| Crystal | Case | Functional | Remark | Result |
|---|---|---|---|---|
| MgCp2 adsorbed on bare Mo(110) | 0.89 intact molecules per nm² | r2SCAN+rVV10 | partly dissociated, with a bond stretched by over 18% | q<sub>ads</sub> (Bader, net) -0.65 e; ΔΦ -1.19 eV |
| AlMe3 adsorbed on hydroxylated bixbyite In2O3(111), with 3.4 bridging OH per nm² | 0.56 intact molecules per nm² | r2SCAN+rVV10 | at best metastable, as a reacted form is lower in r2SCAN+rVV10 | q<sub>ads</sub> (Bader, net) 0.10 e; ΔE<sub>vac</sub> on adsorption 0.34 eV |
| AlMe3 adsorbed on α-cristobalite SiO2(101) with 4.9 Si-CH3 per nm² | coverage 0.61 per nm², intact | r2SCAN+rVV10 | - | q<sub>ads</sub> (Bader, net) 0.01 e; ΔE<sub>vac</sub> on adsorption 0.17 eV |
| CH<sub>4</sub>/r-SnO<sub>2</sub>(110) (clean) | 0.78 intact molecules per nm² | r2SCAN+rVV10 | - | q<sub>ads</sub> (Bader, net) 0.04 e; ΔE<sub>vac</sub> on adsorption -0.30 eV |
| surface-bound SiCl<sub>3</sub> on silicon-terminated tetragonal MoSi<sub>2</sub>(112) | - | rev-vdW-DF2 | some starts fell apart, so it may be short-lived | total net Bader charge summed over the adsorbate atoms -0.30 e; work function shift on adsorption at 1 adsorbate per 1.24 nm² 0.45 eV; highest harmonic wavenumber of the adsorbate 539 cm-1 |
| SiF2 adsorbed on bare Ge(100), with buckled dimers (p(2×2)) | coverage 0.78 per nm², intact | r2SCAN+rVV10 | - | q<sub>ads</sub> (Bader, net) 0.08 e; ΔE<sub>vac</sub> on adsorption 0.26 eV |
| CF adsorbed on bare RuAl(110) | coverage 1.00 per nm², intact | r2SCAN+rVV10 | at best metastable, as a reacted form is lower in r2SCAN+rVV10 | q<sub>ads</sub> (Bader, net) -0.69 e; ΔΦ 0.11 eV; absolute Hirshfeld spin moment of the adsorbate 0.00 Bohr magnetons |
| HCl on bare TiN(111) (Ti termination) | 1.08 intact molecules per nm² | r2SCAN+rVV10 | the slab's magnetism is unchecked; the slab's magnetism is probably much exaggerated; at best metastable, as a reacted form is lower in r2SCAN+rVV10 | q<sub>ads</sub> (Bader, net) -0.09 e; ΔΦ -0.46 eV; absolute Hirshfeld spin moment of the adsorbate 0.14 Bohr magnetons |
| Mo(NtBu)2(NMe2)2 adsorbed on bare Ru(0001) | coverage 0.63 per nm², intact | r2SCAN+rVV10 | partly dissociated, with a bond stretched by over 18% | q<sub>ads</sub> (Bader, net) -0.66 e; ΔΦ -1.64 eV |
| N atom adsorbed on Rh(111) at a C precoverage of 4.0 nm⁻² | lateral cell area: 1.01 nm² | rev-vdW-DF2 | - | total net Bader charge summed over the adsorbate atoms -0.64 e; Δφ on adsorption 0.12 eV; highest harmonic wavenumber of the adsorbate 562 cm-1 |
| Ge<sub>2</sub>H<sub>6</sub>(ads) on clean Cu(111) | 1.14 intact molecules per nm² | r2SCAN+rVV10 | partly dissociated, with a bond stretched by over 18%; at best metastable, as a reacted form is lower in r2SCAN+rVV10 | q<sub>ads</sub> (Bader, net) -0.20 e; ΔΦ -0.41 eV |
| atomic B adsorbed on Ru/Si-terminated CsCl-type RuSi(110) | - | rev-vdW-DF2 | - | total net Bader charge summed over the adsorbate atoms -1.16 e; work function shift on adsorption at 1 adsorbate per 0.97 nm² -0.03 eV; highest harmonic wavenumber of the adsorbate 808 cm-1 |